Computed values

According to r2SCAN, diffusion of the Si self-interstitial along the coincidence interface of tetragonal WSi2(110) with Si-terminated 3C-SiC(111) (domain-matched at 4:9 surface unit cells, 0.2° twist, SiC carrying strains of -1.7% and -2.5%) (remark: this method missed its lab check; an idealized interface) has a migration barrier in the easiest direction minus the bulk's, plus the segregation energy of -2.96 eV.

At the RPBE level, diffusion of the Si vacancy along the (114)[1-10] symmetric tilt grain boundary in C11b MoSi2 (remark: not checked against measurements) shows a migration barrier in the easiest direction minus the bulk's, plus the segregation energy of -2.16 eV.